Computed values

When monoclinic Ag3In4Sb (Pm, monoclinic) is calculated with r2SCAN meta-GGA (remark: doubtful: it includes the strain energy of another functional's geometry), the formation energy from the elements is 0.04 eV per atom.
When rhombohedral InAlO3 (R32, rhombohedral) is calculated with DFT-LDA, the formation energy from the elements is -2.56 eV per atom.
We ran GGA-PBEsol on Zr2CN (C2/c) and found that its formation energy from the elements is -1.63 eV per atom.
We ran GGA-PBEsol on trigonal NbMoN2 (P3m1, trigonal) (remark: doubtful: it includes the strain energy of another functional's geometry) and found that its formation energy from the elements is -0.63 eV per atom.
When trigonal WMoSe4 (P-3m1, trigonal) is calculated with PET-OMat-S (machine-learned potential) (remark: doubtful: it includes the strain energy of another functional's geometry), the formation energy from the elements is -0.60 eV per atom.
We ran optB88-vdW on Li2Ga2Se3Te (R3m) (remark: doubtful: it includes the strain energy of another functional's geometry) and found that its formation energy from the elements is -0.44 eV per atom.
We ran MACE-MPA-0 (machine-learned potential) on Sn2SSe (Pmn21) (remark: doubtful: it includes the strain energy of another functional's geometry) and found that its formation energy from the elements is -0.44 eV per atom.
When orthorhombic NbReB (Fmmm, orthorhombic) is calculated with SevenNet-l3i5 (machine-learned potential), the formation energy from the elements is -0.43 eV per atom.